Li4Dy3HoTe8 (R-3m) was studied in r2SCAN+rVV10, where its mean electron mass equals 0.40 m_e.
Within r2SCAN+rVV10, technetium tetrabromide (Pbca) is found to have a net moment of 0.0 μB/atom.
Ra3P6O6N8 (P-3) was studied in r2SCAN, where its electrons per atom (filled shells, P 3p) equals 1.4, its band centre from the valence band top (filled shells, P 3p) equals -6.72 eV, its electrons per atom (filled shells, O 2p) equals 5.1, its band centre from the valence band top (filled shells, O 2p) equals -3.63 eV, its electrons per atom (filled shells, N 2p) equals 4.5 and its band centre from the valence band top (filled shells, N 2p) equals -3.67 eV.
Mg4HfIn5 (P4/mmm) was studied in r2SCAN, where its width of hyperbolic range equals 0.00 eV and its mean interband ε2 from 800 to 2500 nm equals 60.
Al2Pt9Mg (P4/mmm) was studied in r2SCAN, where its interband ε2 (0.5 eV) equals 46, its interband ε2 (0.75 eV) equals 32, its interband ε2 (1 eV) equals 29, its interband ε2 (1.25 eV) equals 27, its interband ε2 (1.5 eV) equals 24 and its interband ε2 (2 eV) equals 31.
Within r2SCAN, PtBa2Si3 (Fmmm) (remark: metallic, and in good metals electrons carry most of the heat) is found to have a bulk over shear modulus of 1.66, a longitudinal sound speed of 4.46 km/s, a transverse sound speed of 2.58 km/s, a mean sound speed of 2.86 km/s, a Debye temperature of 289 K and a minimum lattice thermal conductivity of 0.62 W/(m K).
Sr2Au4Al3Ge (P-4m2) was studied in r2SCAN, where its width of hyperbolic range equals 0.00 eV and its mean interband ε2 from 800 to 2500 nm equals 48.
Ir5La8Ba (C2/m) was studied in r2SCAN, where its net spin moment (with spin-orbit coupling) equals 0.38 μB per formula unit.
Within r2SCAN+SOC, CdNa6Si2 (C2/m) is found to have a valence spin splitting of 0.00 meV, a valence spin splitting coefficient α of 0.00 eV Å, a conduction spin splitting of 0.00 meV and a conduction spin splitting coefficient α of 0.00 eV Å.
C13H18N2O4 (P-1) was studied in r2SCAN+rVV10, where its volume equals 8 Å³/atom.
Within r2SCAN, SnRh2Y (I4/mmm) is found to have a nearest neighbours (Rh–Sn) of 2.87 Å and a nearest neighbours (Y–Rh) of 2.87 Å.
Within r2SCAN, GaAuCu2Sc4 (R-3m) is found to have a volume of 18 Å³/atom.